crystal; symmetry; case; theory; remark; result
AlTi₂C; P6₃/mmc, #194; interstitial Ir (Irᵢ) diffusion; RPBE on r²SCAN geometries; not checked against measurements; "in-plane migration barrier, (001) plane 0.61 eV; upper bound on the barrier to 3D long-range migration, E_m 7.08 eV; formation energy of the highest transition state for Ir migration, referenced to bulk Ir 0.36 eV"
gaseous TeO2Br; -; name: bromodioxotellurium; binary-encounter-Bethe (BEB) theory on Hartree-Fock orbitals with an ωB97M-V threshold; "this method missed its lab check; its ionization threshold is unsure"; peak electron-impact total ionization cross section (TICS) 9.72 Å²
amorphous indium gallium oxide with an atomic In:Ga ratio of 1:5; -; "Ga atom (bonded to 4 O; 3.87 Å from the defect) at an O vacancy holding two H (charge 0; as two H on metals; the missing O was bonded to 3 Ga; nearest metals Ga at 1.9 Å, Ga at 2.0 Å, Ga at 2.1 Å, Ga at 3.7 Å and Ga at 3.9 Å)"; r²SCAN; "not checked against measurements; a learned potential made the glass; with the core hole its sign may differ"; "initial-state Ga 1s core-level binding energy shift relative to the Ga average in the defect-free film 0.45 eV; initial-state Ga 1s core-level shift (CLS) from the same atom's binding energy in the pristine structure 0.01 eV"
gas-phase protolysis Mo((CH3)3CN)2(N(CH3)2)2 + N2H4 → Mo((CH3)3CN)2(N(CH3)2)(NH2NH) + HN(CH3)2; -; -; r²SCAN-D4//ωB97X-D3(BJ); the same calculation in ωB97M-V missed its lab check on activation energies; enthalpy of the singlet transition state relative to the separated reactants at 298 K 29.8 kJ/mol
decomposition of SiHBr₃* into SiHBr₂* and Br* over the Mo/Si-terminated (110) facet of MoSi₂ in its tetragonal phase; -; -; harmonic transition-state theory on optB88-vdW//rev-vdW-DF2; "the same calculation in rev-vdW-DF2 missed its lab check on barriers; it probably has a faster way to split; the saddle is mainly another motion than the bond's breaking; further bonds break past the saddle"; "decadic logarithm of the forward rate coefficient in s⁻¹ at 200 °C 9.8; decadic logarithm of the forward rate coefficient in s⁻¹ at 300 °C 10.4; decadic logarithm of the forward rate coefficient in s⁻¹ at 400 °C 10.8; log10 of the reverse reaction rate per site in s⁻¹ at unit coverages and 300 °C 6.6; common logarithm of the reaction probability per molecule striking the surface from the gas at 300 °C 0.0"
CaF2; Fm-3m; Y on Ca's site next to a vacancy of F, in its lowest form at each charge; DD-r²SCAN; not checked against measurements; "V_rel (q = +1, E_F = VBM) 0.6 Å^3; relaxation volume (charge state +1, electron reservoir at the CBM) 12.0 Å^3"
IrAl; Pm-3m; Mg migration by the vacancy mechanism, on Al's site, paired with a vacancy of Al; r²SCAN; "not checked against measurements; the ideal crystal is unstable in this method"; E_b(solute–vacancy), with E_b > 0 for attraction -0.15 eV
(101)-oriented alpha-cristobalite SiO₂ with 4.9 Q3 Si-OH surface sites per nm²; -; "band of the skeletal bend at CH bonded to two C and O (mixed with the skeletal bend at Al bonded to C and three O; rock of CH3 bonded to C; one mode per cell) at the reacting site after the step O-SiMe3* + AlMe2(OiPr) → O-AlMe(OiPr)* + SiMe4 (earlier: SiMe3(NMe2) binds at O-H and loses NMe2 as HNMe2), 1.6 nm² surface cell"; rev-vdW-DF2; "such values missed their lab check in r2SCAN+rVV10; the product may have lower forms"; vibrational frequency in the harmonic approximation 423 cm^-1
Sn monomer at a close-packed step on Cu(100); -; -; transition-state theory on r²SCAN+rVV10; "this method missed its lab check on barriers; the prefactor is assumed, and may be tenfold off"; "step-down rate per path via exchange with a step-edge atom at 25 °C 36000 s⁻¹; step-down rate per path via exchange with a step-edge atom at 100 °C 1.3e+06 s⁻¹; step-down rate per path via exchange with a step-edge atom at 250 °C 8.2e+07 s⁻¹; step-down rate per path via exchange with a step-edge atom at 400 °C 8e+08 s⁻¹"
vitreous GeSe; -; reaction Ge-Se + HCl → Ge-Cl + H-Se of one molecule with one Ge-Se bond, at one Ge–Se bond taken as typical, 2.4 Å long and at 96° to the leaving atom's other bond, attacked Ge coordinated to 2 Se and 2 Ge, leaving Se to 2 Ge; rev-vdW-DF2 on r²SCAN+rVV10 geometries; "barely checked against measurements; a learned potential made the glass; other bonds change too; probably about 0.2 eV too low, to judge by coupled cluster on molecules; the highest of 2 saddles; the attacked bond doesn't fully break"; "E(TS) − E(free molecule) − E(empty glass) 0.90 eV; activation barrier ΔE‡ referenced to the molecule's most stable precursor state at the bond 0.85 eV"
reaction Si2H6* → 2 SiH3* on Si-terminated tetragonal WSi2(112) precovered with 4.0 N(CH3)2 per nm²; -; supercell area of 1.24 nm²; rev-vdW-DF2; not checked against measurements; ΔE_r (each adsorbed species calculated separately) -0.61 eV
HCOOH(ads) → CHOH(ads) + O(ads) on Mo(110) at a C₆H₆ precoverage of 1.7 nm⁻²; -; supercell area of 1.75 nm²; rev-vdW-DF2; not checked against measurements; ΔE_r (each adsorbed species calculated separately) -1.07 eV
NiAl; Pm-3m; Ti-O pair (Ti on Al's site and O off-centre on a vacant Ni site), CsCl type structure, 108-site supercell; PBEsol on rescaled r²SCAN geometries; "not checked against measurements; may include binding to the vacancy beside O; only an order of magnitude, with no vibrational entropy"; "log10 of the equilibrium association constant K = [XY]/([X][Y]) in dilute solution at 100 °C (pair and free-solute concentrations per host atom) 8.0; log10 of the equilibrium association constant K = [XY]/([X][Y]) in dilute solution at 400 °C (pair and free-solute concentrations per host atom) 4.8"
boron ingress at the (110) face of tungsten; -; boron coverage 1.8 nm⁻², from the most favorable site on the surface to the most favorable one at most 2.15 Å beneath it; r²SCAN+rVV10 on rescaled rev-vdW-DF2 geometries; "not checked against measurements; a lower route may have been missed"; overall activation energy (no ZPE) 2.79 eV
amorphous In-Ga-Zn oxide (In:Ga:Zn = 1:4:1); -; O atom (bonded to 2 In and 1 Ga at 1.85 to 2.19 Å), defect-free, quenched sample 6; HSE06 on r²SCAN geometries; "such values missed their lab check; a learned potential made the glass"; ¹⁷O quadrupole coupling constant (C_Q) 5.23 MHz
H:Si(001)-2×1; -; neutral Al atom on Si's site, cell area 2.36 nm²; r²SCAN+rVV10; its k-points omit Γ, so the gap may be too wide; "highest occupied level of the slab (with Al in the top atomic layer, without that site's H, relative to vacuum) -4.94 eV; lowest unoccupied level of the slab (with Al in the top atomic layer, without that site's H, relative to vacuum) -3.61 eV"
β-Ga₂O₃; -; point defect W_{Ga}, Ga(oct) site, q = +2, 1 unpaired electron, phonon scattering by free carriers omitted, 1×10^20 cm^-3 defects; r²SCAN + T-matrix and Boltzmann transport; "this method missed its lab check on dopants that give free carriers; the defect's scattering is probably a little low; leaves out scattering by the defect's spin or reorientation; the longest shear waves are probably too slow"; average phonon-defect scattering rate at 1 THz 0.59 ns⁻¹
amorphous ZrSiO4; -; reaction Si-O + NH3 → Si-NH2 + H-O of one molecule with one Si-O bond, at one 1.67 Å bond picked for a low transition state, with the attacked Si bonded to 4 O, and the leaving O to 1 Si and 2 Zr at angles of 98° and 105° to the bond; PBE0-D3(BJ) on r²SCAN+rVV10 geometries; "the same calculation in r2SCAN+rVV10 missed its lab check on reaction energies; a learned potential made the glass; other bonds change too; the search is unsure in glasses with a metal"; energy of the product minus that of the free molecule plus the empty glass -0.97 eV
amorphous oxide with a metal composition of In:Ga:Zn = 4:1:1; -; "O atom (bonded to 4 In; 2.86 Å from the defect) at an O vacancy (charge +2; the missing O was bonded to 2 In and 1 Zn; nearest metals Zn at 1.9 Å, In at 1.9 Å, In at 2.3 Å, In at 3.1 Å and In at 3.2 Å)"; HSE06 on r²SCAN geometries; "such values missed their lab check; a learned potential made the glass"; ¹⁷O quadrupole coupling constant (C_Q) 2.24 MHz
WC; P-6m2, #187; WC-type, (10-10)[0001] shear, other stress components relaxed; r²SCAN; -; "true shear stress τ at γ = 1.4% 4.44 GPa; true shear stress τ at γ = 3.5% 11.0 GPa; true shear stress τ at γ = 7% 21.2 GPa; true shear stress τ at γ = 10.5% 29.6 GPa; true shear stress τ at γ = 12.2% 32.5 GPa; true shear stress τ at γ = 14% 34.1 GPa"
Zr at the (21-31) twin boundary in hcp Ru; -; most stable site, one solute atom per 0.93 nm²; r²SCAN; -; "smallest Zr-Ru spacing around the Zr solute 2.54 Å; Bader partial charge of the Zr impurity atom 1.63 e; Voronoi volume of the Zr solute 17.3 Å^3"
gas-phase I/N(CH₃)₂ exchange between HfI₄ and Al(N(CH₃)₂)3 yielding Hf(N(CH₃)₂)I3 and Al(N(CH₃)₂)2I; -; -; collision theory for hard spheres 5 Å across; "not checked against measurements; no saddle was found, and the real rate may be far lower; the pair may be trapped as a complex"; "log10 of the upper-bound bimolecular rate constant in cm³/(molecule·s) at 100 °C (high-pressure limit) -9.7; log10 of the upper-bound bimolecular rate constant in cm³/(molecule·s) at 200 °C (high-pressure limit) -9.7; log10 of the upper-bound bimolecular rate constant in cm³/(molecule·s) at 300 °C (high-pressure limit) -9.6; log10 of the upper-bound bimolecular rate constant in cm³/(molecule·s) at 400 °C (high-pressure limit) -9.6"
reactant complex of the gas-phase oxidative addition Ru(C2H5)Cp(CO) + PH3 → RuH(C2H5)(PH2)Cp(CO); -; spin singlet; PW6B95-D3(BJ)//ωB97X-D3(BJ); not checked against measurements; enthalpy at 298 K with respect to the infinitely separated reactants -103.1 kJ/mol
wet-etch step in which NH₃ in water breaks the Ta-O bond of the Ta₂O₅ cluster model TaO(OH)₂-OTaO(OH)₂; -; +3 explicit H₂O, c(etchant) = 1 mol/L, metal first coordinates the entering group, alternative to the most favorable path found; ωB97M-V/SMD//B3LYP-D4; "this method missed its lab check; the metal has fewer neighbors than in many solids, so may react far more easily than its film; the metal may hold too few waters; ωB97M-V's barriers on metals are below measured ones; forms with a further bridge, which can be much lower, were left out"; Gibbs free energy barrier at 25 °C (largest rise from the reactants or any preceding minimum) 75.0 kJ/mol
zincblende GaAs; -; (V_{As} + Si_{Ga}) complex, charge +1, spin 1/2, about Cs symmetry, nucleus: As with 4 Ga at 2.44 to 2.50 Å, 6.13 Å from the atom with the most spin, mean of 2 alike; r²SCAN on HSE06 geometries; this charge is never the stable one; "⁷⁵As nuclear quadrupole coupling constant 27.6 MHz; ∫(ρ↑ − ρ↓) dV over the atom's Voronoi cell 0.033 electrons"
Hf-doped layered hexagonal Al₀.₇₅Sc₀.₂₅N with charge-compensating cation vacancies (Hf on 6.25%, vacancies on 2.08% of cation sites), layers held flat; -; lattice-matched in plane to wurtzite (0001), biaxially strained by 0%, one SQS supercell (Al₃₂Sc₁₂Hf₃N₄₈); HSE06 on r²SCAN+rVV10 geometries; not checked against measurements; "highest occupied level with respect to that of the wurtzite film, using the anions for alignment 0.68 eV; conduction-band minimum (CBM) position vs. that of the WZ film, with energies lined up at the anions -0.29 eV"
the gas-phase dissociation ScCp2Br → ScCp2 + Br; -; -; ωB97M-V//ωB97X-D3(BJ); not checked against measurements; D_0 4.26 eV
α-Al₂O₃; R-3c, #167; point defect Ir_{Al}, charge -2, spin 1, about C3 symmetry, nucleus: Al with 6 O at 1.81 to 2.08 Å, 2.76 Å from the atom with the most spin, mean of 3 alike; PBEsol on HSE06 geometries; "this charge is never the stable one; the isotropic part lacks core polarization"; "²⁷Al Fermi contact coupling A_iso -1.76 MHz; ²⁷Al anisotropic hyperfine constant b (A∥ = a + 2b) 0.82 MHz"
AlP (space group F-43m) doped with 7.6×10²⁰ cm⁻³ Mg occupying 3.12% of the Al sublattice; -; periodic charge-neutral doping, pristine r2SCAN lattice constants, SOC not included; HSE06 on r²SCAN geometries; not checked against measurements; "E_VBM − E_F 0.116 eV; Fermi level position below the conduction band minimum 2.344 eV"
amorphous In-Ga-Zn oxide (In:Ga:Zn = 2:1:3); -; "O atom (bonded to 1 Ga and 3 Zn; 3.48 Å from the defect) at an O vacancy (charge 0; the missing O was bonded to 2 In and 1 Zn; nearest metals Zn at 1.3 Å, In at 2.1 Å, In at 2.2 Å, Ga at 2.9 Å and Ga at 3.0 Å)"; HSE06 on r²SCAN geometries; "such values missed their lab check; a learned potential made the glass"; ¹⁷O quadrupole coupling constant (C_Q) -2.94 MHz
Si₂Cl₆* → 2 SiCl₃* at Si-terminated C54-TiSi₂(111) covered beforehand by 3.7 N(CH₃)₂ per square nanometre; -; supercell area of 1.36 nm²; r²SCAN+rVV10//rev-vdW-DF2; "the same calculation in rev-vdW-DF2 missed its lab check on clean surfaces' barriers; only an estimate, as no saddle converged"; "reaction barrier measured from the adsorbed reactant 2.44 eV; transition-state energy relative to the gas-phase reactant 1.93 eV"
NH₃-assisted hydrolysis of the Si–N bond in the SiCN cluster model Si(CH₃)₃-NHSiH₃ in aqueous solution; -; associative pathway, 3 additional explicit waters, etchant concentration 1 mol/L; PBE0-D3(BJ)/SMD//B3LYP-D4; "this method missed its lab check; the change with temperature is unreliable; ωB97M-V's Si-N barriers are far below those from measured etch rates"; log10 of the Eyring rate constant per bond (s⁻¹) at 80 °C and 1 M etchant -5.8